| Crystal | Space group | Case | Method | Remark | Result | measured |
|---|---|---|---|---|---|---|
| CaRu<sub>2</sub>GeP | #107 | - | HSE06 hybrid DFT | - | calculated band-gap energy 0.00 eV | - |
| Cs<sub>2</sub>O<sub>8</sub>IBr | #119 | +1.5% biaxial strain in the (001) plane, other dimensions held | r2SCAN meta-GGA | - | average distance from each atom to its closest neighbor 1.942 angstrom; minimum first-shell distance around I 1.775 angstrom; maximum distance from I to its first-shell neighbors 1.775 angstrom | - |
| Si<sub>5</sub>CGe<sub>4</sub> | #119 | +1.2% shear strain between [110] and [001] | PET-OMAD-S (machine-learned potential) | without LO-TO splitting | highest-frequency Γ mode without LO–TO splitting 543 1/cm | - |
| WRu | #221 | on the lattice of TiRu | HSE06 hybrid DFT | - | calculated band-gap energy 0.00 eV | unstrained WRu (phase not stated): band gap = 0 eV (a metal, no gap) |
| BeCdHgSe3 | P3m1 | - | HSE06 hybrid DFT | - | calculated E<sub>g</sub>^dir 1.262 eV | - |
| Pt<sub>2</sub>PdB | #74 | - | DFT (PBEsol) | - | formation energy -0.19 eV per atom | - |
| chalcopyrite ZnGeSb<sub>2</sub> | - | -1.5% biaxial strain in the (001) plane | HSE06 hybrid DFT | - | calculated E<sub>g</sub>^dir 0.549 eV; strain energy per atom 3.655 meV per atom; avg. in-plane stress (+ = tension) -1.337 GPa | - |
| Pb2MgI6 | P-31m | - | r2SCAN+D3(BJ) | without LO-TO splitting | highest-frequency Γ mode without LO–TO splitting 188 1/cm | - |
| MnFe<sub>5</sub> | #10 | - | HSE06 hybrid DFT | doubtful | mean atomic volume 13.2 A^3/atom | - |
| Ti3O | R-3c | on the lattice of Zr3O | HSE06 hybrid DFT | - | D(E) averaged from about 0.2 eV below to about 0.2 eV above E<sub>F</sub> 0.428 states/eV per atom | - |
| ZnAlAsSe | #160 | -0.5% biaxial strain in the (0001) plane | B3LYP | - | calculated band-gap energy 2.81 eV | - |
| NaGaSe<sub>2</sub> | #164 | - | HSE06 hybrid DFT | - | mean atomic volume 21.6 A^3/atom | - |
| Y2CoGe | Amm2 | - | DFT (PBEsol) | without LO-TO splitting | highest-frequency Γ mode without LO–TO splitting 228 1/cm | - |
| Sc<sub>2</sub>PbTiO<sub>6</sub> | #146 | - | r2SCAN meta-GGA | - | lowest optical phonon frequency at Γ (imaginary shown as negative) 80.81 1/cm; ε<sub>∞</sub> (isotropic average) 5.592; n<sub>∞</sub> (orientational average) 2.365; birefringence (n<sub>e</sub> − n<sub>o</sub>) -0.080 | - |
| MgSc<sub>2</sub>C | #166 | on the lattice of MgSc2O | vdW-DF3-opt1 | - | calculated band-gap energy 0.00 eV | - |
| Cs<sub>3</sub>PS<sub>3</sub> | #160 | +1.5% uniaxial strain along [1-100] | DFT (PBEsol) | - | strain energy per atom 0.304 meV per atom; uniaxial tensile stress (negative in compression) 0.192 GPa | - |